Computed values

At the r2SCAN level, the Si vacancy complexed with B replacing Si in 4H-SiC (P6₃mc) (on the hexagonal site of Si and the hexagonal site of Si, net spin 1 μB at charge 0 and 0 μB at charge -1) (remark: the same atoms are lower as another defect; may be a broken-symmetry spin state; the spin is unsure; this method missed its lab check) shows a transition level above valence band (0/-1) of 0.63 eV and a transition level below conduction band (0/-1) of 1.98 eV.

At the harmonic transition-state theory on r2SCAN+rVV10//rev-vdW-DF2 level, the reaction Co(tmeda)Cl2* + SiI3* → Co(tmeda)Cl* + SiClI3* on Co/Si-terminated CoSi(100) (tmeda: tetramethylethylenediamine) (remark: the same calculation in rev-vdW-DF2 missed its lab check on barriers; an adsorbate has partly split; the energy of spin polarization is rev-vdW-DF2's; close to its periodic image, so may depend on the cell's size; may be too high, as its change with spin is borrowed; the barrier may be too low, as DFT didn't follow the whole path; the barrier may be far too high, as the path may not begin at the reactant's lowest pose; the slab's lower magnetic state isn't used) shows a log10 of the backward rate constant in s⁻¹ (300 °C, per site at unit coverages) of -1.0.

According to HSE06, Hf on Al's site in InAl7N8 (Cm) (an ordered alloy, on the 4b site with 4 N neighbours at a mean 1.89 Å) (remark: a lower state may be missing; this method missed its lab check on levels) has an emission width at 300 K (hole capture at charge 0) of 0.65 eV.

According to harmonic transition-state theory on RPBE//rev-vdW-DF2, the surface step Al(CH₃)₃Br* + TiBr₃* → Al(CH₃)₂Br* + Ti(CH₃)Br₃* on the aluminum-terminated (110) face of Al₃Ti (remark: an adsorbate has partly split; close to its periodic image, so may depend on the cell's size; the saddle is only one stage's, and another may be higher; DFT didn't follow the whole path) has a log10 of the backward rate constant in s⁻¹ (300 °C, per site at unit coverages) of 7.6.